First-principles data

RuNiGe$_{2}$ (Pmn2$_{1}$), -3% equibiaxial strain in (010), other strain components zero / r2SCAN / mean NN distance: 2.362 Å / d$_{min}$(Ni–first shell): 2.369 Å / first-shell Ni bond distance (max.): 2.519 Å
HfSiC$_{2}$ (P3m1), ordered, space group P3m1, 25% unlike pairs / MACE-MPA-0 (machine-learned potential) / volume: 13.3 A^3/atom
ScIn$_{2}$GaN$_{4}$ (P3m1), under 10 GPa / PET-OMAD-S+D3(BJ) (machine-learned potential) / volume: 13.1 A^3/atom
TiPtSe$_{4}$ (P2/m) / PBE+D3(BJ) / formation enthalpy: -0.65 eV/atom
Ge$_{2}$Sn$_{2}$S$_{3}$Se (Cm) / LDA / volume: 22.1 A^3/atom
SnPtS$_{2}$Se$_{2}$ (P2/m) / PBE+D3(BJ) (remark: doubtful: the gap is so narrow that the bands may be inverted) / directionally averaged hole effective mass (harmonic mean): 0.272 m0
ordered HgSe$_{0.5}$Te$_{0.5}$ (R3m), (10$\bar{1}$0) in-plane biaxial strain of +2% / Stillinger-Weber (force field) / strain energy E$_{s}$: 5.154 meV atom⁻¹ / mean biaxial stress (tension positive): 1.324 GPa
CoNiGeO$_{4}$ (C2/m) / PBE+U / maximum local spin moment: 2.720 Bohr magnetons
spinel cobaltosic oxide, (001) in-plane biaxial strain of -1.5% / PBE / mass per unit volume: 6.119 g cm⁻³ / mean NN distance: 1.914 Å / d$_{min}$(Co–first shell): 1.913 Å / first-shell Co bond distance (max.): 1.932 Å / (001) out-of-plane strain: 1.615 %; vs expt.: unstrained Co3O4 (spinel, Fd-3m): density = 6.05 g/cm³ (theoretical full density)
CTiO$_{4}$ (F$\bar{4}$3m) / PBEsol / CBM effective mass: 2.54 m0
defect chalcopyrite zinc indium selenide, (001) in-plane biaxial strain of -2% / PBE / strain energy E$_{s}$: 3.383 meV atom⁻¹ / mean biaxial stress (tension positive): -0.992 GPa
germanium carbide (GeC) (Cm) / PBEsol / average DOS within approximately ±0.2 eV of the Fermi level: 0.153 states/eV per atom